When an isolated pair of neutral Ne and Ta atoms (lowest electronic state found, relative to the separate atoms) is calculated with scalar-relativistic MP2 (remark: not checked against measurements; lacks spin-orbit coupling, which matters here), the interaction energy (1.4 Å apart) is 13.38 eV, the interaction energy (1.5 Å apart) is 8.629 eV, the interaction energy (1.6 Å apart) is 5.677 eV, the interaction energy (1.8 Å apart) is 2.480 eV, the interaction energy (2 Å apart) is 1.165 eV and the interaction energy (2.2 Å apart) is 0.639 eV.

When the gas-phase reaction Pt(CH3)3Cp → Pt(CH3)Cp + C2H6 is calculated with r2SCAN+rVV10//PBE0-D3(BJ) (remark: not checked against measurements; a ground state's spin is unsure), the reaction enthalpy at 298 K is 103.5 kJ/mol.

When I_Si in NiSi(111) (Ni/Si-terminated, site depth 0.3 Å) (b < a < c setting, I relaxes off-site) is calculated with rev-vdW-DF2, the height of I above the clean surface's top atoms is 1.11 Å, the displacement of I from the lattice site is 1.42 Å, the distance from I to the nearest Ni is 2.52 Å, the Bader charge of I is -0.20 e and the largest displacement of a host atom is 0.14 Å.

We ran r²SCAN on wurtzite GaN with In on 25% of the cation sites (stress-free, one quasi-random Ga36In12N48 cell, single domain) (remark: not checked against measurements) and found that its elastic constant C11 is 315 GPa, its elastic constant C12 is 126 GPa, its elastic constant C13 is 96 GPa, its elastic constant C33 is 339 GPa and its elastic constant C44 is 82 GPa.

We ran r2SCAN+rVV10 on trisilylamine adsorbed on W(110), with half a layer of O in threefold hollows (2×1) (coverage 0.88 per nm², intact) (remark: at best metastable, as a reacted form is lower in r2SCAN+rVV10) and found that its shortest bond from adsorbate H to surface W is 1.95 Å, its largest change in Si-H bond length on adsorption is 0.073 Å and its largest change in Si-N bond length on adsorption is 0.021 Å.

We ran RPBE on the Ru adatom on Al/Ru-terminated Os2Al3-type Ru2Al3(112) (ideal cut, lowest-energy termination) (remark: the same calculation in r2SCAN missed its lab check on pure metals' adatoms; a lower path may exist; uses lower magnetic states in which it wasn't relaxed; this ideal face wouldn't be stable in equilibrium) and found that its migration barrier (across [-110]) is 1.69 eV and its activation energy of diffusion, formation plus migration (across [-110], stoichiometric crystal at 300 °C) is 2.64 eV.

When the reaction Cu(acac)2* → Cu(CH3C(O)CHC(CH2)O)(acac)* + H* on Al-terminated θ-CuAl2(001) precovered with 5.5 C2H5 per nm² (1.83 nm² cell, acac: acetylacetonate) is calculated with harmonic transition-state theory on r2SCAN+rVV10//rev-vdW-DF2 (remark: the same calculation in rev-vdW-DF2 missed its lab check on clean surfaces' barriers; the surface itself rearranges; the layer rearranges into a higher form than its reference, and a lower one may exist; may be too fast, as any rise to the separated fragments isn't counted), the log10 of the reaction probability per collision from the gas (300 °C, if the layer doesn't block it) is -11.4.

When the gas-phase dissociative electron attachment e⁻ + AlBr3(py) → AlBr2(py)⁻ (as loosely held pieces) + Br (py: pyridine) is calculated with PBE0-D3(BJ)//ωB97X-D3(BJ) (remark: not checked against measurements; a ground state's spin is unsure), the thermochemical threshold energy at 0 K is 3.05 eV.

When an Mo atom dissolved interstitially in amorphous Ni55W45 (relaxed from the largest voids, site-averaged) is calculated with r²SCAN (remark: a learned potential made the glass), the Bader charge of Mo (at rest) is 0.34 e, the Bader volume of Mo (at rest) is 14.4 Å³, the magnetic moment of Mo (at rest) is 0.0 μB and the distance from Mo to its nearest atom (at rest) is 2.50 Å.

When an O atom (neighbours Ga at 1.85 Å (which has 4 O), Ga at 1.88 Å (3 O), Zn at 2.01 Å (5 O); 2.78 Å from the defect) at an O vacancy (charge 0; the missing O was bonded to 1 In, 1 Ga and 1 Zn; nearest metals Ga at 1.4 Å, In at 1.8 Å, Zn at 2.5 Å, In at 3.5 Å and In at 3.5 Å) in amorphous In-Ga-Zn oxide (In:Ga:Zn = 1:1:4) (1 eV broadening, energy scale calibrated to ZnO's measured peak) is calculated with r2SCAN with half a core hole (remark: such values missed their lab check; a learned potential made the glass), the onset of the O K-edge absorption (where the cross-section reaches 0.25 Mb) is 531.75 eV, the centroid of the O K-edge absorption (over 528 to 548 eV) is 538.95 eV, the peak energy of the O K-edge absorption (1st of 2 peaks) is 537.0 eV and the peak energy of the O K-edge absorption (2nd of 2 peaks) is 545.2 eV.

We ran PBE0-D3(BJ)/SMD//B3LYP-D4 with no outer waters and a literature proton hydration energy on the reaction [Te(OH)3(H2O)2]⁺ ⇌ [TeO(OH)2(H2O)] + H2O + H⁺ in aqueous solution (remark: the same calculation in ωB97M-V/SMD missed its lab check; the method's mean absolute error on like measurements is 4.1 log units) and found that its pKa at 25 °C is 2.1.

When a C(i) center in c-boron arsenide (1 × 10²⁰ cm⁻³ defects in the +1 charge state, 1 unpaired electron each, excluding scattering by free carriers) is calculated with HSE06 (partly with r2SCAN force constants) + T-matrix and Boltzmann transport (remark: the same calculation in r2SCAN missed its lab check on dopants that give free carriers; leaves out scattering by the defect's spin or reorientation; from a small supercell, whose images affect the defect strongly), the reduction of the lattice thermal conductivity at 300 K is 90 % and the added thermal resistivity at 300 K is 5.5 m K/kW.